compound  system  method  remark  result
bare W(110) slab  reaction WF6 → WF5* + F* at a full inhibitor layer of bis(dimethylamino)dimethylsilane (bound by SiMe2(NMe2)2 → SiC4H12N* + C2H6N*; 1.3 per nm²), at a gas pressure of 10 Pa, in a 1.48 nm² simulation cell  transition-state theory on rev-vdW-DF2//r2SCAN+rVV10  not checked against measurements; from a constrained structure, not a true saddle; the inhibitors move aside, over an unknown barrier; the top may be a constrained point on the way into the layer; with estimated vibrations  log10(k/s⁻¹) from the adsorbed state at 400 °C 5.3
Mo(110)-(2×1)-O (0.5 ML, threefold hollow sites)  reaction [C6H5N]H* + Hf(NMe2)4 → [C6H5N]Hf(NMe2)3* + HNMe2 (Hf(NMe2)4 = tetrakis(dimethylamido)hafnium) at a full inhibitor layer of aniline (bound by aniline → C6H6N* + ½ H2; 3.9 per nm²), less one molecule per cell,, at a gas pressure of 10 Pa, in a 1.82 nm² simulation cell  transition-state theory on rev-vdW-DF2//r2SCAN+rVV10  not checked against measurements; from a constrained structure, not a true saddle; with estimated vibrations  log10(k/s⁻¹) from the adsorbed state at 250 °C -9.4
bare Ru(0001)  reaction MeSO3H → CH3O3S* + H* (by C-H scission; MeSO3H = methanesulfonic acid), 1.01 nm² cell, gas at 10 Pa  transition-state theory on rev-vdW-DF2//r2SCAN+rVV10  this method missed its lab check on sticking probabilities; a lower, reacted state exists; with estimated vibrations  log10(k/s⁻¹) from the adsorbed state at 250 °C 7.7
bare (100) face of TiN  reaction [C6H6N]* + Mo(MeCp)(CO)2(NO) → [C6H6N]Mo(MeCp)(CO)(NO)* + CO (Mo(MeCp)(CO)2(NO) = dicarbonyl(methylcyclopentadienyl)(nitrosyl)molybdenum) at a full inhibitor layer of aniline (bound by aniline → C6H6N* + ½ H2; 4.5 per nm²), at a gas pressure of 10 Pa, in a 1.78 nm² simulation cell  transition-state theory on rev-vdW-DF2//r2SCAN+rVV10  not checked against measurements; from a constrained structure, not a true saddle; its electronic state is in doubt; with estimated vibrations  log10(k/s⁻¹) from the adsorbed state at 250 °C -32.3
wurtzite CoO(0001) with 5.7 bridging OH per nm² (a model of cobalt's native oxide)  reaction [C4H9S]* + MoO2Cl2 → Cl* + [C4H9S]MoO2Cl at a full inhibitor layer of butanethiol (bound by BuSH + OH* → C4H9S* + H2O; 5.7 per nm²), less one molecule per cell,, 1.40 nm² cell, gas at 10 Pa  transition-state theory on HSE06-D3(BJ)//r2SCAN+rVV10  not checked against measurements; from a constrained structure, not a true saddle; its electronic state is in doubt; the top may be a constrained point on the way into the layer; with estimated vibrations  log10(k/s⁻¹) from the adsorbed state at 400 °C 5.2
amorphous HfO₂ surface with an OH density of 6.7 nm⁻²  reaction [C2H5O]* + Hf(MeCp)2Me(OMe) → Me* + [C2H5O]Hf(MeCp)2(OMe) (Hf(MeCp)2Me(OMe) = methoxo(methyl)bis(methylcyclopentadienyl)hafnium) at a full inhibitor layer of ethanol (bound by EtOH + OH* → C2H5O* + H2O; 5.9 per nm²), at a gas pressure of 10 Pa, in a 1.19 nm² simulation cell  transition-state theory on rev-vdW-DF2//r2SCAN+rVV10  not checked against measurements; a higher saddle may lie on the way; one patch of a glass that a learned potential made; with estimated vibrations  log10(k/s⁻¹) from the adsorbed state at 250 °C -23.5
amorphous SiO₂ surface with an OH density of 4.1 nm⁻²  reaction O-[C3H9Si]* + Ru(acac)3 → O-Ru(acac)2* + [C3H9Si]acac (Ru(acac)3 = tris(acetylacetonato)ruthenium) at a full inhibitor layer of (dimethylamino)trimethylsilane (bound by SiMe3(NMe2) + H* → SiC3H9* + C2H7N; 2.8 per nm²), less one molecule per cell,, at a gas pressure of 10 Pa, in a 1.45 nm² simulation cell  transition-state theory on optB88-vdW//r2SCAN+rVV10  not checked against measurements; a higher saddle may lie on the way; crowded by its periodic images; one patch of a glass that a learned potential made; the slab has a lower form; with estimated vibrations  log10(k/s⁻¹) from the adsorbed state at 250 °C -20.6
bare Cu(111) slab  reaction HfCl4 → HfCl3* + Cl* at a full inhibitor layer of CF3COOH (bound by CF3COOH → C2O2F3* + ½ H2; 6.1 per nm²), less one molecule per cell,, at a gas pressure of 10 Pa, in a 1.48 nm² simulation cell  transition-state theory on rev-vdW-DF2//r2SCAN+rVV10  not checked against measurements; from a constrained structure, not a true saddle; the inhibitors move aside, over an unknown barrier; the top may be a constrained point on the way into the layer; with estimated vibrations  log10(k/s⁻¹) from the adsorbed state at 250 °C 8.1; log10 kr (reverse reaction, kr in s⁻¹) at 250 °C 2.7; log10 of the one-way (forward) rate per site in s⁻¹ at 250 °C, with no reverse reaction -0.8
a-MoO₃ with 4.1 OH/nm² (Mo native oxide model)  reaction [C5H4N]H* + MoO2Cl2 → [C5H4N]MoO2Cl* + HCl at a full inhibitor layer of pyridine (bound by pyridine → C5H4N* + H*; 2.0 per nm²), at a gas pressure of 10 Pa, in a 1.46 nm² simulation cell  transition-state theory on rev-vdW-DF2//r2SCAN+rVV10  not checked against measurements; a structure isn't fully relaxed; from a constrained structure, not a true saddle; its electronic state is in doubt; one patch of a glass that a learned potential made; with estimated vibrations  log10(k/s⁻¹) from the adsorbed state at 400 °C 3.9
hydroxylated monoclinic ZrO2(-111), with 4.5 bridging OH per nm²  reaction [C6H5N]H* + Zr(NMe2)4 → [C6H5N]Zr(NMe2)3* + HNMe2 (Zr(NMe2)4 = tetrakis(dimethylamido)zirconium) at a full inhibitor layer of aniline (bound by aniline + OH* → C6H6N* + H2O; 2.3 per nm²), less one molecule per cell,, 1.33 nm² cell, gas at 10 Pa  transition-state theory on rev-vdW-DF2//r2SCAN+rVV10  not checked against measurements; with estimated vibrations  log10(k/s⁻¹) from the adsorbed state at 250 °C 1.8
(2×1)-reconstructed Si₀.₅Ge₀.₅(100) with each dimer atom capped by one H  reaction MoF6 → MoF5* + F* (opening one of the surface's Si-Ge bonds), at a gas pressure of 10 Pa, in a 1.22 nm² simulation cell  transition-state theory on optB88-vdW//r2SCAN+rVV10  r2SCAN+rVV10 missed its lab check on sticking probabilities; a spin crossing wasn't calculated; an electron probably moves on adsorption; from a constrained structure, not a true saddle; its electronic state is in doubt; one random arrangement of the alloy; the path was followed in a higher electronic state; with estimated vibrations  log10(k/s⁻¹) from the adsorbed state at 250 °C 1.5
bare Co(0001)  reaction MoCl5 → MoCl5* (between the inhibitors) at a full inhibitor layer of butylphosphonic acid (bound by BuPO3H2 → PC4H10O3* + ½ H2; 5.4 per nm²), less one molecule per cell,, 1.47 nm² cell, gas at 10 Pa  transition-state theory on rev-vdW-DF2//r2SCAN+rVV10  not checked against measurements; each molecule is taken to wait as the bound ion; from a constrained structure, not a true saddle; the adsorbed precursor is ionized, so this holds only at about one per cell; the inhibitors move aside, over an unknown barrier; the top may be a constrained point on the way into the layer; with estimated vibrations  log10(k/s⁻¹) from the adsorbed state at 400 °C 0.8
(0001)-oriented hexagonal La₂O₃ with a hydroxyl-terminated surface carrying 10.0 OH sites per nm²  reaction HfCl4 → HfCl3* + Cl* at a full inhibitor layer of aniline (bound by aniline + OH* → C6H6N* + H2O; 3.3 per nm²), less one molecule per cell,, at a gas pressure of 10 Pa, in a 1.20 nm² simulation cell  transition-state theory on ωB97M-V//r2SCAN+rVV10  not checked against measurements; from a constrained structure, not a true saddle; the inhibitors move aside, over an unknown barrier; the slab has a lower form; the surface has many forms, and lower ones may exist; with estimated vibrations  log10(k/s⁻¹) from the adsorbed state at 250 °C 9.3
amorphous Al2O3 with 7.2 OH per nm²  reaction MoF6 → MoF5* + F* at a full inhibitor layer of ethanol (bound by EtOH + OH* → C2H5O* + H2O; 5.4 per nm²), less one molecule per cell,, 1.11 nm² cell, gas at 10 Pa  transition-state theory on HSE06-D3(BJ)//r2SCAN+rVV10  not checked against measurements; one patch of a glass that a learned potential made; the inhibitors move aside, over an unknown barrier; the slab has a lower form; with estimated vibrations  log10(k/s⁻¹) from the adsorbed state at 400 °C 2.6
amorphous Si3N4 with 4.3 NH2 and 4.3 NH per nm²  reaction N-H* + MoCp2H2 → N-MoH2(C5H5)* + CpH (MoCp2H2 = bis(cyclopentadienyl)dihydridomolybdenum) at a full inhibitor layer of acetic acid (bound by AcOH + NH2* → C2H3O2* + NH3; 4.3 per nm²), less one molecule per cell,, 1.16 nm² cell, gas at 10 Pa  transition-state theory on optB88-vdW//r2SCAN+rVV10  not checked against measurements; its edge-sharing tetrahedra may be unusually reactive; one patch of a glass that a learned potential made; the slab has a lower form; with estimated vibrations  log10(k/s⁻¹) from the adsorbed state at 250 °C -20.6
OH-terminated wurtzite ZnO(0001) with a bridging hydroxyl density of 5.6 nm⁻²  reaction RuCp2 → Ru(C5H5)* + C5H5* (RuCp2 = bis(cyclopentadienyl)ruthenium), at a gas pressure of 10 Pa, in a 1.08 nm² simulation cell  transition-state theory on rev-vdW-DF2//r2SCAN+rVV10  this method missed its lab check on sticking probabilities; from a constrained structure, not a true saddle; the polar slab has an unscreened field; with estimated vibrations  log10(k/s⁻¹) from the adsorbed state at 250 °C -2.6